We ran rev-vdW-DF2 on adsorbed Ru(PF3)4 on the Ru/Si-terminated (110) surface of CsCl-type RuSi and found that its shortest bond from adsorbate Ru to surface Si is 2.52 Å, its shortest bond from adsorbate Ru to surface Ru is 2.96 Å, its shortest bond from adsorbate P to surface Ru is 2.52 Å, its longest Ru-P bond length within the adsorbate is 2.42 Å and its longest F-P bond length within the adsorbate is 1.64 Å.